DFT results

α-TiNI [Pmmn]; DFT-HSE06; theoretical smallest direct band-gap energy E$_g$,dir 0.44 eV; theoretical E$_g$^SOC 0.37 eV
intermetallic KPt$_2$Zn$_4$ [P4/mmm, #123]; DFT-r2SCAN; magnetic moment 0.0 μB per atom